Calculated properties

cubic AlNi (Pm-3m, #221), (001)[100] shear loading, all other σ<sub>ij</sub> = 0 by PBEsol -> shear stress based on instantaneous area at a shear strain γ of 1.4% 1.74 GPa, shear stress based on instantaneous area at a shear strain γ of 3.5% 4.35 GPa, shear stress based on instantaneous area at a shear strain γ of 7% 8.63 GPa, shear stress based on instantaneous area at a shear strain γ of 10.5% 12.5 GPa, shear stress based on instantaneous area at a shear strain γ of 14% 15.8 GPa, shear stress based on instantaneous area at a shear strain γ of 17.5% 18.4 GPa
cubic NZr (Fm-3m, #225), (001)[100] shear loading, all other σ<sub>ij</sub> = 0 by RPBE -> shear stress based on instantaneous area at a shear strain γ of 21% 24.8 GPa, shear stress based on instantaneous area at a shear strain γ of 24.5% 27.4 GPa, shear stress based on instantaneous area at a shear strain γ of 28% 28.5 GPa, shear stress based on instantaneous area at a shear strain γ of 31.5% 28.0 GPa, shear stress based on instantaneous area at a shear strain γ of 35% 24.8 GPa